Simulation summary

compound & method & remark & thermochemical threshold at 0 K [eV] \\
\hline
the gas-phase dissociative electron attachment e⁻ + HfPh(OMe)3 → Hf(OMe)3⁻ + Ph & r2SCAN-D4//ωB97X-D3(BJ) & not checked against measurements & 3.34 \\